Formula & Symmetry & Functional & Result \\
\hline
HfCo2Si2 & I4/mmm & r2SCAN & volumetric mass density 8.96 g/cm³; energy above the convex hull of competing phases -11 meV atom⁻¹; atomisation energy per atom 5.72 eV/atom; total density of states (TDOS) at E$_{F}$ 0.40 per eV per atom \\
SnMn$_{3}$ & Fm$\bar{3}$m, cubic & r2SCAN & heat of formation -0.02 eV/atom \\